{"compound": "monoclinic Ag1 Ba1 F6 Mg1", "space_group": "C2/m", "method": "DFT (r2SCAN)", "elastic stiffness constant C46 [GPa]": -4.7}
{"compound": "chalcopyrite-type NaPN2", "method": "DFT (r2SCAN)", "elastic stiffness constant C11 [GPa]": 311, "elastic stiffness constant C12 [GPa]": 42.2, "elastic stiffness constant C13 [GPa]": 105, "elastic stiffness constant C33 [GPa]": 175, "elastic stiffness constant C44 [GPa]": 125, "elastic stiffness constant C66 [GPa]": 71.7}
{"compound": "Cu2V6O15", "space_group": "P-1", "method": "r2SCAN+U", "elastic stiffness constant C24 [GPa]": 22.7, "elastic stiffness constant C25 [GPa]": -0.6, "elastic stiffness constant C26 [GPa]": -2.1, "elastic stiffness constant C34 [GPa]": 16.8, "elastic stiffness constant C35 [GPa]": 4.5, "elastic stiffness constant C36 [GPa]": -5.4}
{"compound": "monoclinic Ca1 Cr1 O5 Si1", "space_group": "C2/c", "method": "r2SCAN+U", "elastic stiffness constant C46 [GPa]": 26.4}
{"compound": "AgZn3Ga12", "space_group": "C2/m", "method": "DFT (r2SCAN)", "remark": "elastically unstable", "elastic stiffness constant C46 [GPa]": 0.4}
{"compound": "monoclinic Mo1 Zr5", "space_group": "C2/m", "method": "DFT (r2SCAN)", "elastic stiffness constant C11 [GPa]": 156, "elastic stiffness constant C12 [GPa]": 65.2, "elastic stiffness constant C13 [GPa]": 66.9, "elastic stiffness constant C22 [GPa]": 180, "elastic stiffness constant C23 [GPa]": 70.5, "elastic stiffness constant C33 [GPa]": 145}
{"compound": "trigonal C2 K2 Pt1", "space_group": "P-3m1", "method": "DFT (r2SCAN)", "elastic stiffness constant C11 [GPa]": 42.1, "elastic stiffness constant C12 [GPa]": 19.3, "elastic stiffness constant C13 [GPa]": 10.0, "elastic stiffness constant C33 [GPa]": 352, "elastic stiffness constant C44 [GPa]": 6.2, "elastic stiffness constant C14 [GPa]": -3.4}
{"compound": "BiCuW2O8", "space_group": "P-1", "method": "DFT (r2SCAN)", "elastic stiffness constant C11 [GPa]": 162, "elastic stiffness constant C12 [GPa]": 86.4, "elastic stiffness constant C13 [GPa]": 49.2, "elastic stiffness constant C22 [GPa]": 220, "elastic stiffness constant C23 [GPa]": 77.5, "elastic stiffness constant C33 [GPa]": 109}
{"compound": "cubic La3 O1 Y1", "space_group": "Pm-3m", "method": "r2SCAN+rVV10", "elastic stiffness constant C11 [GPa]": 83.7, "elastic stiffness constant C12 [GPa]": 40.4, "elastic stiffness constant C44 [GPa]": 37.3}
{"compound": "cubic C1 Cr3 Mo3", "space_group": "Fd-3m", "method": "DFT (r2SCAN)", "elastic stiffness constant C11 [GPa]": 400, "elastic stiffness constant C12 [GPa]": 125, "elastic stiffness constant C44 [GPa]": 114}
{"compound": "triclinic Ca1 K2 O7 V2", "space_group": "P-1", "method": "DFT (r2SCAN)", "elastic stiffness constant C11 [GPa]": 73.5, "elastic stiffness constant C12 [GPa]": 12.1, "elastic stiffness constant C13 [GPa]": 27.2, "elastic stiffness constant C22 [GPa]": 73.9, "elastic stiffness constant C23 [GPa]": 17.5, "elastic stiffness constant C33 [GPa]": 72.9}
{"compound": "tetragonal Bi2 Cl1 O4 Y1", "space_group": "P4/mmm", "method": "DFT (r2SCAN)", "elastic stiffness constant C11 [GPa]": 180, "elastic stiffness constant C12 [GPa]": 96.3, "elastic stiffness constant C13 [GPa]": 31.4, "elastic stiffness constant C33 [GPa]": 90.5, "elastic stiffness constant C44 [GPa]": 23.0, "elastic stiffness constant C66 [GPa]": 91.8}